DFT results

[r2SCAN molecular dynamics] (100) surface of silicon, initially bare with p(2×2) buckled dimers, after addition of 13.5 fluorine atoms per square nanometer, one impact of a neutral 15 eV Ar atom, incident along the normal, aimed at a point 0.1 Å from the highest atom, which is F, on a line that passes 0.10 Å from F 1.0 Å above the top and 1.01 Å from Si 0.2 Å below the top, slab at 0 K (remark: not checked against measurements; one trajectory, not a mean): number of the slab's bonds left broken between the atoms that remain, after relaxing = 1, bond formation count in the slab between the remaining atoms, after relaxing = 1
[r2SCAN molecular dynamics] F-exchanged α-quartz SiO2(0001) (9.7 geminal silanols per nm², 9.7 OH→F exchanges per nm²), one impact of a neutral 50 eV Ar atom, 0° incidence (along the normal), aimed 0.1 Å from the top Si atom, passing an F 1.3 Å above the top at 0.91 Å and an Si at the top at 0.10 Å, slab temperature 0 K (remark: not checked against measurements; one trajectory, not a mean): number of the slab's bonds left broken between the atoms that remain, after relaxing = 2, bond formation count in the slab between the remaining atoms, after relaxing = 4